Simulation summary

formula  symmetry  system  functional  remark  result
the reactant complex of the gas-phase abstraction WCl6 + SiCl3 → WCl5 + SiCl4  -  doublet  r2SCAN-D4//ωB97X-D3(BJ)  not checked against measurements; strong spin-orbit coupling is left out  enthalpy at 298 K with respect to the infinitely separated reactants -9.5 kJ mol⁻¹
α-cristobalite SiO2(101) with 4.9 single silanols per nm²  -  reaction O-SiH2I* + NH3 → O-SiH2(NH2)* + HI (co-reactant's ligand exchange; following O-H* + SiH2I2 → O-SiH2I* + HI; the grafted Si is bonded to one O of the surface), 1.63 nm² cell  rev-vdW-DF2//r2SCAN+rVV10  not checked against measurements  adsorption energy before reaction, E(adsorbed) − E(separated) -0.69 eV; reaction energy from separated reactants to separated products 0.00 eV; reaction energy ΔE, separated reactants → adsorbed products (before desorption) -0.34 eV; E_des of the gaseous product 0.34 eV
sublimation Al2(dmae)2Cl4(s) → Al2(dmae)2Cl4(g)  -  molecular crystal, space group P21/c, 2 formula units per primitive cell, hypothetical packing copied from the Ga analogue  r2SCAN+rVV10//rev-vdW-DF2  the same calculation in rev-vdW-DF2 missed its lab check on differences between like compounds  electronic sublimation energy (no vibrational corrections) 151.8 kJ mol⁻¹; molar enthalpy of sublimation at T = 298 K 147.0 kJ mol⁻¹
gaseous AsClBr2  -  name: dibromochloroarsine  binary-encounter-Bethe (BEB) theory on Hartree-Fock orbitals with an ωB97M-V threshold  not checked against measurements  total electron-impact ionization cross section Q_ion(12 eV) 0.411 Å²; total electron-impact ionization cross section Q_ion(15 eV) 2.38 Å²; total electron-impact ionization cross section Q_ion(20 eV) 6.11 Å²; total electron-impact ionization cross section Q_ion(30 eV) 10.6 Å²; total electron-impact ionization cross section Q_ion(50 eV) 13.8 Å²; total electron-impact ionization cross section Q_ion(70 eV) 14.1 Å²
β-Ga2O3  C2/m  S on O's site next to a vacancy of O, charge +2, on the O site with 4 Ga at 1.87 to 2.07 Å and the O site with 3 Ga at 1.84 to 1.94 Å, atom: S with 4 Ga at 2.23 to 2.85 Å and 4 O at 2.81 to 2.85 Å, part of the defect  HSE06 ΔSCF on r2SCAN geometries  such values missed their lab check, which had only other elements  ΔEB(S 2p) relative to S_O (q = 0) 0.95 eV
one Pd atom on free-standing monolayer 1H-MoS2 with three empty S columns about one ring  -  -  RPBE on r2SCAN+rVV10 geometries  not checked against measurements; assumes that the spin changes freely; leaving the opening costs more  through-plane migration barrier across the sheet from the landing site 2.01 eV
amorphous InGaZnO₄  -  O vacancy holding one H (charge 0; as H on metal; the missing O was bonded to 1 In, 1 Ga and 1 Zn; nearest metals Ga at 1.8 Å, Zn at 2.1 Å, In at 2.5 Å, Zn at 2.7 Å and Zn at 3.2 Å)  LAK on r2SCAN geometries  not checked against measurements; a learned potential made the glass; it may ionize in a larger cell; this form is never the stable one in HSE06  square root of the second central moment of the full EPR spectrum due to In, Ga and H hyperfine interactions 611.7 mT; overall ESR hyperfine broadening from In, Ga and H nuclei (standard deviation σ, single dominant nucleus excluded) 22.9 mT; spin participation ratio (as a fraction of a cell of about 170 atoms) 0.037
Mn_Mo-V_Te defect pair in a free-standing 2H-MoTe₂ monolayer  -  -  HSE  a hybrid suits the metal reservoir poorly; not checked against measurements  formation energy when neutral (from α-Mn, bcc Mo and solid Te) 2.72 eV
a-Al₂O₃ slab with 7.2 surface OH per nm²  -  reaction [C2H3O2]* + AlMe3 → Me* + [C2H3O2]AlMe2* (AlMe3 = trimethylaluminium) at a full inhibitor layer of acetic acid (bound by AcOH + OH* → C2H3O2* + H2O; 5.4 per nm²), 1.11 nm² cell, gas at 10 Pa  transition-state theory on HSE06-D3(BJ)//r2SCAN+rVV10  not checked against measurements; from a constrained structure, not a true saddle; one patch of a glass that a learned potential made; the reference layer relaxed to a lower form; the slab has a lower form; with estimated vibrations  log k (base 10, k in s⁻¹) for the surface reaction from the adsorbed state at 250 °C -6.9
titanium silicide (TiSi₂)  #63  0.2 at.% excess Si  RPBE + transition-state theory with r2SCAN vibrations  the same calculation in r2SCAN missed its lab check on diffusion in compounds; leaves out a mechanism that could be faster; a lower path may exist  local Arrhenius slope at 300 °C, as an activation energy, of the net-transport (not tracer) diffusivity of Ti in the b direction 4.21 eV; log10 of the mass-transport (non-tracer) diffusion coefficient of Ti along the b axis in cm²/s at 100 °C -56.0; log10 of the mass-transport (non-tracer) diffusion coefficient of Ti along the b axis in cm²/s at 300 °C -36.2; log10 of the mass-transport (non-tracer) diffusion coefficient of Ti along the b axis in cm²/s at 400 °C -30.7
Si(100)-(2×1), with one H on each dimer atom, then modified (H replaced by Cl: 3.4 per nm²)  -  recoil ejection of SiCl from the surface, kick along the outward normal to the group SiCl as a whole, which has 3 Si-Si bonds to the surface and whose Si lies 1.96 Å below the highest atom, 1.18 nm² cell at 0 K, one trajectory after a recoil of 10.13 eV  r2SCAN molecular dynamics  -  potential energy change ΔV at 9.46 fs along the trajectory 0.97 eV; potential energy change ΔV at 19.61 fs along the trajectory 2.87 eV; potential energy change ΔV at 32.69 fs along the trajectory 4.94 eV; potential energy change ΔV at 47.8 fs along the trajectory 6.16 eV; potential energy change ΔV at 65.4 fs along the trajectory 6.91 eV; potential energy change ΔV at 85.2 fs along the trajectory 7.17 eV
interstitial oxygen in amorphous indium gallium zinc oxide (In:Ga:Zn = 1:3:2)  -  at a site where it rests at charge 0 as a peroxide ion, with O bonded to Ga at 1.92 Å, Zn at 2.12 Å, and O bonded to Ga at 1.89 Å, Zn at 2.00 Å, Fermi level at the conduction band minimum, against ½O2  DD-PBE0  a learned potential made the glass; not checked against measurements, and a related check on crystals missed; one site in one model  energy of formation for charge state 0 0.92 eV; energy of formation for charge state -2 -2.22 eV